{"compound": "monoclinic Sr3BiGaO6", "space_group": "P21/c", "method": "r2SCAN meta-GGA", "calculated least direct gap with spin-orbit coupling [eV]": 2.94}
{"compound": "rhombohedral Li2InSbBr6", "space_group": "R-3", "method": "r²SCAN+rVV10", "calculated least direct gap with spin-orbit coupling [eV]": 1.87}
{"compound": "monoclinic HgSO4·3H2O", "space_group": "Cc", "method": "r²SCAN+rVV10", "calculated least direct gap with spin-orbit coupling [eV]": 3.27}
{"compound": "tetragonal RaPbBr4", "space_group": "P4/mmm", "method": "r²SCAN+rVV10", "calculated least direct gap with spin-orbit coupling [eV]": 2.50}
{"compound": "tetragonal BeTe (beryllium telluride)", "space_group": "P42/mnm", "experiment": "BeTe (zinc blende, F-43m): smallest direct gap 4.1 eV (300 K, optical reflection)", "method": "r2SCAN meta-GGA", "calculated least direct gap with spin-orbit coupling [eV]": 2.30}
{"compound": "orthorhombic Na3PaO4", "space_group": "Cmmm", "method": "r2SCAN meta-GGA", "calculated least direct gap with spin-orbit coupling [eV]": 3.22}
{"compound": "monoclinic LiTl2LaBr6", "space_group": "P21/c", "method": "r²SCAN+rVV10", "calculated least direct gap with spin-orbit coupling [eV]": 3.78}
{"compound": "BaLaCuTe3", "space_group": "P21/m", "method": "r²SCAN+rVV10", "calculated least direct gap with spin-orbit coupling [eV]": 0.63}
{"compound": "hexagonal ScHTe", "space_group": "P-6m2", "method": "r2SCAN meta-GGA", "calculated least direct gap with spin-orbit coupling [eV]": 0.78}
{"compound": "AgHgI3", "space_group": "C2/m", "method": "r²SCAN+rVV10", "calculated least direct gap with spin-orbit coupling [eV]": 1.45}
{"compound": "orthorhombic BaPbOS", "space_group": "Pca21", "method": "r²SCAN+rVV10", "calculated least direct gap with spin-orbit coupling [eV]": 2.32}
{"compound": "tetragonal Cs2PuO5", "space_group": "P4/mmm", "method": "r²SCAN+rVV10", "calculated least direct gap with spin-orbit coupling [eV]": 0.21}
{"compound": "orthorhombic KIn(TeO3)2", "space_group": "Pnma", "method": "r2SCAN meta-GGA", "calculated least direct gap with spin-orbit coupling [eV]": 3.34}
{"compound": "orthorhombic C4H12Cl4N2Pt", "space_group": "Cmce", "method": "r²SCAN+rVV10", "calculated least direct gap with spin-orbit coupling [eV]": 2.22}
{"compound": "monoclinic KBiHgS3", "space_group": "P21/m", "method": "r²SCAN+rVV10", "calculated least direct gap with spin-orbit coupling [eV]": 1.44}
{"compound": "monoclinic Lu(TeO3)F", "space_group": "P21/m", "method": "r2SCAN meta-GGA", "calculated least direct gap with spin-orbit coupling [eV]": 3.63}
{"compound": "monoclinic Li2PbI4", "space_group": "C2/m", "method": "r²SCAN+rVV10", "calculated least direct gap with spin-orbit coupling [eV]": 2.10}
{"compound": "K8(H6TeO6)(P8O24)·2H2O", "space_group": "P-1", "method": "r2SCAN meta-GGA", "calculated least direct gap with spin-orbit coupling [eV]": 4.83}
{"compound": "monoclinic KAuTe3", "space_group": "C2/c", "method": "r²SCAN+rVV10", "calculated least direct gap with spin-orbit coupling [eV]": 0.93}
{"compound": "orthorhombic Ba3InSb3", "space_group": "Cmce", "method": "r²SCAN+rVV10", "calculated least direct gap with spin-orbit coupling [eV]": 0.29}
{"compound": "Cs2HgBiH", "space_group": "P21/m", "method": "r²SCAN+rVV10", "calculated least direct gap with spin-orbit coupling [eV]": 0.85}
{"compound": "rhombohedral Pb2SeI2", "space_group": "R-3m", "method": "r²SCAN+rVV10", "calculated least direct gap with spin-orbit coupling [eV]": 0.92}
{"compound": "rhombohedral LaAc3S6", "space_group": "R-3", "method": "r²SCAN+rVV10", "calculated least direct gap with spin-orbit coupling [eV]": 3.39}
{"compound": "rhombohedral TlInBrCl", "space_group": "R3m", "method": "r²SCAN+rVV10", "calculated least direct gap with spin-orbit coupling [eV]": 1.85}